Simulation summary

WIr (Pnma)
functional: r2SCAN
density: 20.93 g/cm³
energy above competing phases: 84 meV/atom
cohesive energy: 7.76 eV/atom
states at Fermi level: 0.55 per eV per atom

CsSc₉Te₁₂ (Cm)
functional: r2SCAN+rVV10
density: 4.76 g/cm³
cohesive energy: 4.54 eV/atom
states at Fermi level: 0.423 per eV per atom